Computed values

Crystal; Space group; Case; Theory; Result; experiment
RhNiZn2; Fm-3m; (110) surface, 4.1 Å film; BLYP; vacuum work function 3.79 eV; -
In3GaAs4; Amm2; -; HSE06; mixing enthalpy with respect to P42/mnm InAs and P42/mnm GaAs 16.97 meV atom⁻¹; -
Ta2V3Co; R-3m; -; LDA; average DOS within approximately ±0.4 eV of the Fermi level 1.126 states/eV per atom; -
orthorhombic diantimony triselenide; Pnma; -; r²SCAN+rVV10; calculated band-gap energy 1.11 eV; band gap 1.2 eV (300 K)
ZrSn2S4Se2; C2/m; I substituting for Se, 1 in 12; optB88-vdW; "calculated largest eigenvalue gap in the neighborhood of the Fermi level 0.372 eV; calculated energy gap between occupied and unoccupied states 0.000 eV"; -
Mn2Ga2Sn; P-3m1; (0001) surface, 5.0 Å film; PBEsol; "average DOS within approximately ±0.2 eV of the Fermi level 0.750 states/eV per atom; spin polarization near the Fermi level -58.28 %; largest local spin magnetic moment μ_spin 3.452 Bohr magnetons"; -
ordered CaAgAl2.5Ga0.5; Amm2; -; PET-MAD-S 1.6 (machine-learned potential); "G_VRH 35.54 GPa; Hill-averaged Young's modulus 90.63 GPa; highest phonon frequency at q = 0 for the cell used in the calculation 359.8 1/cm; mixing enthalpy with respect to I4mm CaAgGa3 and I4mm CaAgAl3 -32.11 meV atom⁻¹; Hill-averaged Poisson ratio 0.275; longitudinal sound velocity v_l (polycrystalline) 5.282 km s⁻¹"; -
Pd4AuAl; C2/m; neutral vacant gold site, supercell size: 36 atoms; r2SCAN; "mean outward relaxation of the nearest neighbours around the defect -0.059 angstrom; maximum atomic displacement in the host lattice 0.116 angstrom"; -